DFT results

Task: estimate the HSE06 (free layers: 2, k points: 12, layers: 4) result for atomic oxygen on the Al monolayer supported on Pt(111).
Answer: O adsorption energy at 1/4 ML coverage -4.67 eV, incremental adsorption energy of O from 1/4 to 1/2 ML coverage -5.00 eV, differential O chemisorption energy (1/2 → 1 ML) -5.48 eV and work function change at 1/4 ML 0.14 eV